Computed values

Task: estimate the DFT-HSE06 result for tetragonal LiAg₅Sb₂O₈ in P4̄ (remark: doubtful: the cell and its end members may not have kept one structure).
Answer: energy of mixing from Ag3SbO4 and Li3SbO4 in the P-43n structure 3.441 meV/atom